Calculated properties

one Ta atom on free-standing monolayer 1T-ZrS2 with one S vacancy in the upper face by r²SCAN+rVV10 (remark: this method missed its lab check; a lower state that displaces an atom of the sheet isn't counted) → E_bind at the most favourable binding site, free-atom reference, positive when bound 6.30 eV, energy relative to bulk Ta at its deepest site 2.01 eV, most favorable site energy, adatom on the perfect sheet as reference -0.51 eV
an isolated pair of neutral Sr and Pd atoms, lowest electronic state found, positive if the Pd end is positive by scalar-relativistic r²SCAN → μ(R = 1.3 Å) -4.91 D, μ(R = 1.4 Å) -4.88 D, μ(R = 1.5 Å) -4.72 D, μ(R = 1.6 Å) -4.54 D, μ(R = 1.8 Å) -4.34 D, μ(R = 2 Å) -4.33 D
gas-phase dissociative ionization e⁻ + SiH2Et → SiHEt + H⁺ + 2 e⁻ by CCSD(T)//ωB97X-D3(BJ) (remark: not checked against measurements) → 0 K thermochemical threshold energy 16.50 eV
bare Al(111) slab, C atom (bonded to 2 C and O) of intact adsorbed acetylacetone (enol), surface concentration Γ = 0.91 nm⁻² by PBEsol ΔSCF on r²SCAN+rVV10 geometries (remark: not checked against measurements) → core-level C 1s binding-energy shift (relative to C bonded to O and 2 C in gaseous Hacac, 1.25, 1.43 and 1.50 Å from its heavy neighbours, after adding the adsorbate-free surface's work function) -2.98 eV
gaseous CCl3I, name: trichloroiodomethane by ωB97M-V//ωB97X-D3(BJ) → I(5p) character of the hole left by vertical ionisation 89 %, Cl(3p) character of the hole left by vertical ionisation 11 %, √⟨r²⟩ of the orbital emptied upon vertical ionization 1.7 Å
surface-hydroxylated m-ZrO2(-111) (4.5 OH_br/nm²), C atom (bonded to 2 C and O) of intact adsorbed hexafluoroacetylacetone (enol), surface concentration Γ = 0.75 nm⁻² by HSE06 ΔSCF on r²SCAN+rVV10 geometries (remark: not checked against measurements; at best metastable, as a reacted form is lower; a bond of the surface opens) → change in carbon 1s binding energy from that of carbon bonded to O and 2 C in gaseous hexafluoroacetylacetone at heavy-atom distances of 1.23, 1.43 and 1.54 Å -2.64 eV
gas-phase dissociative ionization e⁻ + GaMe(nPr) → Ga(nPr)⁺ + CH3 + 2 e⁻ by r²SCAN-D4//ωB97X-D3(BJ) (remark: not checked against measurements) → 0 K thermochemical threshold energy 8.63 eV
gas-phase reaction Si(NEt2)4 → Si(NEt2)3 + NEt2 by a collision-limit estimate on PBE0-D3(BJ) (remark: not checked against measurements) → log10 of an upper bound on the high-pressure rate constant in s⁻¹ at 200 °C -19.7, log10 of an upper bound on the high-pressure rate constant in s⁻¹ at 300 °C -12.4, log10 of an upper bound on the high-pressure rate constant in s⁻¹ at 400 °C -7.4